## ordered Ga0.75Al0.25P0.25As0.75 (Pmm2, #25)
r2SCANh results
calculated lowest direct bandgap: 2.012 eV